DFT results

rev-vdW-DF2 gives PbSnI$_{4}$ [R-3m, No. 166] a calculated bandgap of 1.87 eV.